Calculated properties

We ran r2SCAN ΔSCF on HSE06 geometries on a Si atom (bonded to 1 H at 1.46 Å and 3 N at 1.67 to 1.82 Å; 3.6 Å into the amorphous Si3N4 from the interface) in a stack of Si3N4 on (111)-oriented Si (remark: atoms' shifts narrowly missed their lab check; one small model of the interface; the frozen core made Si's shifts 12% too large in test molecules; includes this model's interface dipole) and found that its core-level Si 2p binding-energy shift (relative to the mean line inside the Si) is 2.58 eV.